Simulation summary

## In5P4As (I-4)
r2SCAN+rVV10 results
remark: doubtful: it includes the strain energy of another functional's geometry
formation energy from the elements: -0.3 eV/atom

## trigonal trimagnesium dibismuthide
AM05 results
formation energy from the elements: -0.2 eV/atom
observed: formation enthalpy -30.3 kcal/mol (298 K)

## full-Heusler CrCo2Al
GGA-PBEsol results
formation energy from the elements: -0.2 eV/atom

## CaAl2HfO6 (Imm2)
GGA-PBEsol results
formation energy from the elements: -3.2 eV/atom